## NiNbGe (space group No. 139), (001) facet, 6.4 Å slab
HSE06 hybrid DFT results
remark: doubtful: it includes the strain energy of another functional's geometry
surface energy: 2.12 J/m2

## Ni₆Pd₂PtCa₃ (space group No. 12), Co atom occupying a Ni lattice site, site fraction 1/18
DFT (PBEsol) results
remark: doubtful: it relaxed to a cell whose proportions differ from the given one's by over 8%
density of states within about 0.4 eV of the Fermi level: 0.994 states/eV per atom
spin polarisation near the Fermi level: -20.47 %
net spin moment of the cell: 5.845 μB
largest spin moment on one atom: 1.493 μB

## VScSb, thin (001)-oriented layer, ~13 Å thick, indexed on the ordered crystal's axes
HSE06 hybrid DFT results
calculated band gap: 0.00 eV

## L12 PtNi3 (space group Pm-3m), Rh substituting for Ni, 1 in 24
BEEF-vdW results
density of states within about 0.4 eV of the Fermi level: 1.450 states/eV per atom
spin polarisation near the Fermi level: -53.94 %
net spin moment of the cell: 19.76 μB
largest spin moment on one atom: 0.778 μB

## V₃Nb₂TiN₆ (space group No. 1), neutral N vacancy defect (site 4 of 6), pure-element reservoirs, 36-atom supercell
HSE06 hybrid DFT results
remark: doubtful: it includes the strain energy of another functional's geometry
defect formation energy: 1.81 eV

## MoV₂HfO₆ (space group No. 146), Ta atom occupying a vanadium lattice site (site 1 of 2), site fraction 1/8
vdW-DF-C09 results
remark: doubtful: it includes the strain energy of another functional's geometry
substitution energy: 1.16 eV

## PdRh₃ (space group No. 139)
r2SCAN meta-GGA results
density of states within about 0.2 eV of the Fermi level: 1.487 states/eV per atom
mean Fermi velocity: 3.514 10⁵ m/s

## Li₅Lu (space group No. 12)
AM05 results
density of states within about 0.4 eV of the Fermi level: 0.665 states/eV per atom

## ZnVO3 (space group P-1), (001) surface, 15.0 Å film
vdW-DF-C09 results
largest spin moment on one atom: 0.979 μB

## VBa₂PO₇ (space group No. 8), neutral H interstitial, pure-element reservoirs, 33-atom supercell
r2SCAN meta-GGA results
defect formation energy: 0.37 eV

## diamond-cubic Ge (space group Fd-3m), Rh substituting for Ge, 1 in 32
HSE06 hybrid DFT results
calculated widest gap near the Fermi level: 0.435 eV
calculated gap between filled and empty levels: 0.000 eV

## Li₂H₆PtO₆ (space group No. 147)
DD-r2SCANH results
calculated widest gap near the Fermi level: 5.659 eV
calculated gap between filled and empty levels: 5.659 eV

## La2GeI2 (space group P-3m1), sheet, 2 layers
r2SCAN+D3(BJ) results
cleavage energy: 0.21 J/m2

## TaCoAl2 (space group P4/mmm), (110) surface, 10.0 Å film
HSE06 hybrid DFT results
calculated band gap: 0.00 eV

## GaCd₂AgSe₄ (space group No. 8), (010) facet, 10.4 Å slab
HSE03 results
electron affinity: 4.22 eV

## InScY₂N₄ (space group No. 25)
r2SCAN+D3(BJ) results
energy of formation: -1.54 eV/atom

## Na4Ag2ICl5 (space group C2/m)
DFT (PBEsol) results
static permittivity: 10.6

## ZnBeS₂ (space group No. 8)
HISS results
calculated band gap: 4.51 eV

## Ni₂CoFe₄Mn (space group No. 10), neutral Mn-on-Ni antisite defect, pure-element reservoirs, 32-atom supercell
SevenNet-0 (machine-learned potential) results
defect formation energy: -0.37 eV

## V₂Zn₃O₈ (space group No. 64), Ir atom occupying a Zn lattice site (site 2 of 2), site fraction 1/6
HSE06 hybrid DFT results
remark: doubtful: it includes the strain energy of another functional's geometry
substitution energy: 3.61 eV

## IrAlF6 (space group R-3), (10-10) surface, 7.1 Å film
vdW-DF2 results
ionization energy: 7.35 eV

## M-type TaLuO₄ (space group No. 15), Zn atom occupying a Ta lattice site, site fraction 1/4
HSE06 hybrid DFT results
calculated widest gap near the Fermi level: 3.212 eV
calculated gap between filled and empty levels: 0.606 eV
net spin moment of the cell: 3 μB
largest spin moment on one atom: 0.732 μB

## Zn₃YMg₃ (space group No. 176), neutral Mg-on-Y antisite defect, pure-element reservoirs, 28-atom supercell
DFT (PBEsol) results
defect formation energy: 0.96 eV

## Ni₃RhFe₄ (space group No. 51), neutral Ni vacancy defect (site 2 of 3), periodic cell with 32 atoms
r2SCAN meta-GGA results
density of states within about 0.4 eV of the Fermi level: 0.725 states/eV per atom
spin polarisation near the Fermi level: -60.60 %
net spin moment of the cell: 59.11 μB
largest spin moment on one atom: 3.184 μB

## Zn₄CaSi₃ (space group No. 123), neutral Ca vacancy defect, periodic cell with 32 atoms
DFT (PBEsol) results
density of states within about 0.4 eV of the Fermi level: 0.233 states/eV per atom

## gamma-MoC, Li atom occupying a Mo lattice site, site fraction 1/18
rMS-RPBEl results
density of states within about 0.4 eV of the Fermi level: 0.296 states/eV per atom

## Sc₂GeSe₄ (space group No. 141), In atom occupying a Ge lattice site, site fraction 1/4
DFT-LDA results
substitution energy: -0.66 eV

## FeHfGe (space group No. 139)
r2SCAN meta-GGA results
lattice constant a: 3.730 Å
lattice constant c: 13.72 Å
density: 10.68 g/cm³
mean distance to the nearest neighbour: 2.602 Å
shortest distance between two atoms: 2.549 Å

## Al₃AgTi₂ (space group No. 65), (010) facet, 6.2 Å slab
v2-sregTM results
calculated band gap: 0.00 eV

## Zr6C3O2 (space group C2/m), (110) surface, 9.4 Å film
MACE-MPA-0 (machine-learned potential) results
surface energy: 2.11 J/m2

## Al₂NiSr (space group No. 166)
r2SCAN+SOC results
density of states within about 0.4 eV of the Fermi level: 0.639 states/eV per atom

## Pt2Ag3 (space group P2/m), neutral C interstitial, 40-atom cell, Ag-rich
HSE06 hybrid DFT results
remark: doubtful: it includes the strain energy of another functional's geometry
defect formation energy: 1.30 eV